Task: estimate the r2SCAN result for a substitutional S impurity at the O site in MgMnC2O6 (R-3, #148) (1 in every 18 substituted).
Answer: total magnetic moment per cell 15 μB and maximum local spin moment 4.483 μB

Q: What does rVV10 give for neutral antisite Mo on the Cu sublattice in copper molybdenum telluride (Cu2MoTe4) (I-4, #82) (35 atoms per supercell)?
A: The total magnetic moment per cell is 1 μB and the maximum local spin moment is 0.519 μB.

Task: estimate the PBE0 result for a substitutional Nb impurity at the Ni site in hexagonal perovskite BaNiO3 (1 in every 6 substituted).
Answer: total magnetic moment per cell 1 μB and maximum local spin moment 0.688 μB

Q: What does PBEsol give for a substitutional Ta impurity at the Ti site (site 2 of 2) in TiSi3C4 (P3m1, #156) (doped with 12.5% tantalum)?
A: The total magnetic moment per cell is 0.989 μB and the maximum local spin moment is 0.096 μB.

Q: What does LDA give for a substitutional vanadium impurity at the Ga site (site 2 of 2) in γ-GaSe (R3m, #160) (doped with 25% vanadium) (remark: doubtful: the moment doesn't fit the electron count, so bands are partly filled on this k-mesh)?
A: The total magnetic moment per cell is 2.174 μB and the maximum local spin moment is 2.492 μB.

Task: estimate the HSE06 result for a substitutional Ga impurity at the Hg site in CsRbCdHgSb2 (P3m1, #156) (1 in every 4 substituted) (remark: doubtful: a missing or small moment may come from starting with too little spin, or none).
Answer: total magnetic moment per cell 0.000 μB and maximum local spin moment 0.000 μB

Task: estimate the MGGAC result for a substitutional Cr impurity at the Mn site in H4MnPO5F (P-1, #2) (1 in every 4 substituted).
Answer: total magnetic moment per cell 18.98 μB and maximum local spin moment 4.632 μB

Task: estimate the PBEsol result for a substitutional Br impurity at the Cl site in GdWO4Cl (C2/m, #12) (1 in every 4 substituted).
Answer: total magnetic moment per cell 28 μB and maximum local spin moment 6.875 μB

Task: estimate the PBEsol result for a substitutional Ge impurity at the P site in Zn2MnPN4 (Fmm2, #42) (1 in every 4 substituted) (remark: doubtful).
Answer: total magnetic moment per cell 0.099 μB and maximum local spin moment 3.214 μB

Q: What does r2SCAN give for a substitutional Sb impurity at the Te site (site 3 of 4) in Hg3SeTe2 (P3m1, #156) (1 in every 16 substituted) (remark: doubtful: the moment doesn't fit the electron count, so bands are partly filled on this k-mesh)?
A: The total magnetic moment per cell is 0.770 μB and the maximum local spin moment is 0.127 μB.

Q: What does LAK give for a substitutional Au impurity at the Mg site (site 2 of 3) in magnesium molybdenum oxide (Mg3MoO6) (R3, #146) (doped with 16.7% gold)?
A: The total magnetic moment per cell is 1 μB and the maximum local spin moment is 0.433 μB.

Task: estimate the r2SCAN result for a neutral O monovacancy (site 1 of 3) in hexagonal LiMnBO3 (36 atoms per supercell) (remark: not the ground state).
Answer: total magnetic moment per cell 30 μB and maximum local spin moment 4.293 μB

Task: estimate the r²SCAN+rVV10 result for a substitutional Pd impurity at the Nb site in lithium niobium oxide (LiNbO2) (P6_3/mmc, #194) (1 in every 8 substituted).
Answer: total magnetic moment per cell 1 μB and maximum local spin moment 0.130 μB

Q: What does vdW-DF2 give for Hf substituting for Sc in Cs2ScCl5 (P4/mmm) (1 in 4)?
A: The total magnetic moment per cell is 1 μB and the maximum local spin moment is 0.350 μB.

Q: What does PBEsol give for a substitutional Cu impurity at the Pd site in francium palladium fluoride (Fr2PdF4) (P4/mmm, #123) (1 in every 4 substituted)?
A: The total magnetic moment per cell is 1 μB and the maximum local spin moment is 0.672 μB.

Task: estimate the PBEsol result for a substitutional N impurity at the O site in FrNbOBr4 (C2, #5) (1 in every 5 substituted).
Answer: total magnetic moment per cell 1 μB and maximum local spin moment 0.347 μB

Task: estimate the r²SCAN+rVV10 result for a neutral Cu monovacancy in CuGaSiO4 (I2_12_12_1, #24) (28 atoms per supercell).
Answer: total magnetic moment per cell 1 μB and maximum local spin moment 0.300 μB

Q: What does r2SCAN give for a neutral H interstitial in RaHN (I4mm) (24-atom cell)?
A: The total magnetic moment per cell is 1 μB and the maximum local spin moment is 0.231 μB.

Task: estimate the r²SCAN+rVV10 result for a neutral Cs interstitial in double perovskite Cs2NaFeCl6 (Fm-3m, #225) (30 atoms per supercell).
Answer: total magnetic moment per cell 14 μB and maximum local spin moment 4.040 μB

Q: What does r²SCAN+D3(BJ)-ATM give for a substitutional C impurity at the Se site in skippenite (Bi2Se2Te) (1 in every 14 substituted) (remark: doubtful: the moment doesn't fit the electron count, so bands are partly filled on this k-mesh)?
A: The total magnetic moment per cell is 1.778 μB and the maximum local spin moment is 0.724 μB.

Task: estimate the HSE06 result for neutral antisite Mg on the La sublattice in MgLaNO (Pca2_1, #29) (32 atoms per supercell) (remark: doubtful).
Answer: total magnetic moment per cell 1 μB

Task: estimate the r2SCAN result for Cd substituting for Tl (site 1 of 2) in Tl6SI4 (P4/mnc) (1 in 24).
Answer: total magnetic moment per cell 1 μB and maximum local spin moment 0.245 μB

Task: estimate the r²SCAN+D3(BJ)-ATM result for a substitutional Si impurity at the N site (next to 1 Al and 3 Ga) in ordered Ga0.75Al0.25N (Pmm2, #25) (1 in every 16 substituted).
Answer: total magnetic moment per cell 1 μB and maximum local spin moment 0.240 μB

Q: What does PBEsol give for a neutral Br monovacancy (14-fold site) in ordered Cs0.6Li0.4Br (Imm2, #44) (30 atoms per supercell)?
A: The total magnetic moment per cell is 0.907 μB and the maximum local spin moment is 0.048 μB.

Q: What does AM05+U give for a substitutional Mn impurity at the Ti site in lithium niobate-type MgTiO3 (doped with 12.5% manganese)?
A: The total magnetic moment per cell is 3 μB and the maximum local spin moment is 3.026 μB.

Q: What does r2SCAN give for a neutral Ag monovacancy in beryllium silver vanadium oxide (BeAgVO4) (I-4, #82) (35 atoms per supercell)?
A: The total magnetic moment per cell is 1 μB and the maximum local spin moment is 0.142 μB.

Q: What does PBEsol give for a substitutional K impurity at the Cs site (10-fold site) in cesium manganese fluoride (Cs3MnF7) (P4/mbm, #127) (1 in every 12 substituted)?
A: The total magnetic moment per cell is 12 μB and the maximum local spin moment is 2.488 μB.

Q: What does r2SCAN give for a neutral H monovacancy (site 4 of 4) in aluminum hydride (AlH3) (Cmcm, #63) (72 atoms per supercell)?
A: The total magnetic moment per cell is 1 μB and the maximum local spin moment is 0.034 μB.

Task: estimate the optPBE-vdW result for a neutral Cl interstitial in rubidium lithium yttrium chloride (RbLi2YCl6) (R-3, #148) (40 atoms per supercell).
Answer: total magnetic moment per cell 1 μB and maximum local spin moment 0.385 μB

Task: estimate the BEEF-vdW result for a substitutional In impurity at the Cd site (site 5 of 5) in Cd5ZnSe5Te (Pmm2, #25) (1 in every 10 substituted) (remark: doubtful).
Answer: total magnetic moment per cell 0.168 μB and maximum local spin moment 0.037 μB

Q: What does v2-sregTM give for a substitutional Mn impurity at the Mg site in orthorhombic MgSiN2 (Pna2_1, #33) (1 in every 8 substituted)?
A: The total magnetic moment per cell is 4.985 μB and the maximum local spin moment is 4.262 μB.

Q: What does r²SCAN+D3(BJ)-ATM give for a neutral Cl monovacancy in ZrCl2I2 (P2/c, #13) (30 atoms per supercell)?
A: The total magnetic moment per cell is 1 μB and the maximum local spin moment is 0.456 μB.